First-principles data

compound & space group & case & functional & remark & result \\
\hline
Ta2Ru5 & R-3m & - & GGA-PBEsol & - & DOS near E_F (about ±0.2 eV) 1.184 states/eV per atom \\
Ir7RhNi2 & P3m1 & +1.5% uniaxial strain along [0001] & GGA-PBEsol & - & mean atomic volume 14 Å³ per atom \\
Ca2TaPbO6 & R3 & - & GGA-PBEsol & doubtful: the average over energy may be far from the value at the Fermi level itself, and can even change the other way & DOS near E_F (about ±0.2 eV) 0.362 states/eV per atom \\
pyrochlore Bi2Sn2O7 & Fd-3m & - & r²SCAN+D3(BJ) & - & calculated lowest direct band-gap energy E_dir 3.486 eV \\